Simulation summary

Formula & Space group & Case & Method & Mass per unit volume [g cm⁻³] & Mean NN distance [angstrom] & Minimum distance from Al to its nearest neighbors [angstrom] & Longest Al–neighbour distance in the first coordination sphere [angstrom] & Strain averaged over the two transverse directions [%] \\
\hline
ordered Al0.75In0.25P & P-43m & -0.5% uniaxial deformation along [001] & DFT (PBEsol) & 3.078 & 2.395 & 2.378 & 2.379 & 0.175 \\